AgMg (110) bonded to Ti5Si3 (10−10); r²SCAN+rVV10; work of separation 2.19 J/m²; work of adhesion (at most twice the metal's surface energy) 2.18 J/m²; contact angle 0 degrees; spacing 2.09 Å
Pd (001) bonded to anatase-structured TiO2 (001); r²SCAN+rVV10 (remark: this method failed a lab check: a work of adhesion's change between two substrates); work of separation 1.44 J/m²; work of adhesion (at most twice the metal's surface energy) 1.44 J/m²; contact angle 108 degrees
CuInSe2 (110) (I-42d)/CuGaSe2 (110) (I-42d) junction; r²SCAN+rVV10; work of separation 1.10 J/m²; shortest distance across 2.38 Å; interface dipole 0.01 eV
In2O3 (100) (Ia-3)/Si2N2O (110) (Cmc21) junction; r²SCAN+rVV10; work of separation 1.70 J/m²; shortest distance across 1.59 Å; interface dipole -0.90 eV